{"compound": "amorphous InGaZnO4 (cooled at 3 K/ps)", "system": "O atom (neighbours Zn at 1.85 Å (which has 3 O), In at 2.10 Å (4 O), Ga at 2.14 Å (5 O), In at 2.19 Å (6 O); 2.54 Å from the defect) at an O vacancy with one H 2.8 Å away (charge 0; as H on metal; the missing O was bonded to 1 Ga and 3 Zn; the metals nearest to the vacant site are Zn at 1.9 Å, In at 2.2 Å, Zn at 2.6 Å, Zn at 2.7 Å and Zn at 3.1 Å)", "method": "r²SCAN", "remark": "a learned potential made the glass; it may ionize in a larger cell; this form is never the stable one in HSE06", "integrated s spin density within the atom's PAW sphere [electrons]": 0.005, "α minus β p-electron population in the atom's PAW sphere [electrons]": 0.041}